DFT results

K2Cs2OCl2 in I4/mmm, No. 139 / SCAN / conduction-band effective mass: 0.44 mₑ
W2GaAlY2O12 in P-3, No. 147 / r2SCAN / conduction-band effective mass: 1.13 mₑ
KNa2Au3As2 in R-3m / N12-SX (remark: doubtful) / conduction-band effective mass: 0.16 mₑ
Ba3SrZn2P2Sb2 in Pm / rev-vdW-DF2 (remark: doubtful) / conduction-band effective mass: 0.53 mₑ
Ba4Se3Te in Pmmm / r2SCAN (remark: doubtful) / conduction-band effective mass: 0.41 mₑ
GaIn2Lu2N5 in R-3m, No. 166 / TPSS / conduction-band effective mass: 0.13 mₑ
CdSbP in C2, No. 5 / r2SCAN / conduction-band effective mass: 0.23 mₑ
Pt2Ti2GeSi in R3m, No. 160 / PBEsol / conduction-band effective mass: 0.54 mₑ
BeMgSi2P4 in I-4, No. 82 / HSE06 / conduction-band effective mass: 0.36 mₑ
ScBa2AsS2O4 in I4/mmm, No. 139 / r2SCAN / conduction-band effective mass: 0.54 mₑ
B4PAs2Sb in R3m, No. 160 / MS2 / conduction-band effective mass: 0.31 mₑ
NbVO5 in P21/m / SCAN+rVV10 (remark: doubtful: the cell isn't fully relaxed) / conduction-band effective mass: 1.23 mₑ
NaInS2 in P3m1 / HSEsol / conduction-band effective mass: 0.21 mₑ
SnAl4SiTe2 in I-4, No. 82 / PBEsol (remark: doubtful) / conduction-band effective mass: 0.34 mₑ
NbRhSi in F-43m / r2SCAN / conduction-band effective mass: 0.20 mₑ
LiCa2NS in P4/mmm / PBEsol / conduction-band effective mass: 0.35 mₑ